Simulation summary

Q: What does r2SCAN meta-GGA give for Ti3RuCu2 in P4/mmm, tetragonal?
A: The reflectance at 450 nm is 45 %, the reflectance at 550 nm is 48 %, the reflectance at 633 nm is 50 % and the reflectance at 650 nm is 52 %.

Task: estimate the r2SCAN meta-GGA result for Ba2Au4In3Bi in P-4m2.
Answer: reflectance at 450 nm 60 %, reflectance at 550 nm 63 %, reflectance at 633 nm 66 % and reflectance at 650 nm 66 %

Q: What does r2SCAN meta-GGA give for CaAg2TeS4 in Imma?
A: The reflectance at 450 nm is 55 %, the reflectance at 550 nm is 49 %, the reflectance at 633 nm is 42 % and the reflectance at 650 nm is 43 %.

Q: What does r2SCAN+rVV10 give for LaY5Te6 in C2/m, monoclinic?
A: The reflectance at 450 nm is 10 %, the reflectance at 550 nm is 24 %, the reflectance at 633 nm is 42 % and the reflectance at 650 nm is 46 %.

Task: estimate the r2SCAN meta-GGA result for SrLaIn2 in P4/mmm, tetragonal.
Answer: reflectance at 450 nm 58 %, reflectance at 550 nm 66 %, reflectance at 633 nm 62 % and reflectance at 650 nm 61 %

Q: What does r2SCAN meta-GGA give for Rh4SnSi3 in Pm?
A: The reflectance at 450 nm is 48 %, the reflectance at 550 nm is 48 %, the reflectance at 633 nm is 47 % and the reflectance at 650 nm is 46 %.

Task: estimate the r2SCAN meta-GGA result for Ba2Mo3As3 in P-6m2, hexagonal.
Answer: reflectance at 450 nm 46 %, reflectance at 550 nm 45 %, reflectance at 633 nm 43 % and reflectance at 650 nm 43 %

Q: What does r2SCAN meta-GGA give for LaRuRhAs2 in I-4m2?
A: The reflectance at 450 nm is 44 %, the reflectance at 550 nm is 47 %, the reflectance at 633 nm is 51 % and the reflectance at 650 nm is 51 %.

Q: What does r2SCAN meta-GGA give for Zr3PdC in Cmcm, orthorhombic?
A: The reflectance at 450 nm is 40 %, the reflectance at 550 nm is 54 %, the reflectance at 633 nm is 55 % and the reflectance at 650 nm is 55 %.

Task: estimate the r2SCAN meta-GGA result for PdAu6Zn in I4/mmm, tetragonal.
Answer: reflectance at 450 nm 50 %, reflectance at 550 nm 57 %, reflectance at 633 nm 61 % and reflectance at 650 nm 63 %

Q: What does r2SCAN meta-GGA give for La5CO4 in I4/m, tetragonal?
A: The reflectance at 450 nm is 14 %, the reflectance at 550 nm is 30 %, the reflectance at 633 nm is 37 % and the reflectance at 650 nm is 41 %.

Task: estimate the r2SCAN meta-GGA result for Mg2IrIn in P4/mmm, tetragonal.
Answer: reflectance at 450 nm 57 %, reflectance at 550 nm 66 %, reflectance at 633 nm 68 % and reflectance at 650 nm 68 %

Task: estimate the r2SCAN meta-GGA result for Nb3Mo7 in C2/m, monoclinic.
Answer: reflectance at 450 nm 60 %, reflectance at 550 nm 59 %, reflectance at 633 nm 59 % and reflectance at 650 nm 60 %

Task: estimate the r2SCAN+rVV10 result for CaC18 in P-62m, hexagonal.
Answer: reflectance at 450 nm 14 %, reflectance at 550 nm 21 %, reflectance at 633 nm 37 % and reflectance at 650 nm 38 %

Task: estimate the r2SCAN meta-GGA result for CaPt2Si in Pnma.
Answer: reflectance at 450 nm 48 %, reflectance at 550 nm 47 %, reflectance at 633 nm 50 % and reflectance at 650 nm 50 %

Task: estimate the r2SCAN meta-GGA result for BaRuIn2Ga in P4/mmm, tetragonal.
Answer: reflectance at 450 nm 47 %, reflectance at 550 nm 45 %, reflectance at 633 nm 48 % and reflectance at 650 nm 46 %